Formula; Symmetry; Method; Remark; mh* (harmonic average over directions) [mₑ]
BaTeO4; No. 88; GGA-PBEsol; doubtful; 3.041
ordered Mg1.5Zn0.5SiO4; No. 164; GGA-PBEsol; doubtful; 1.876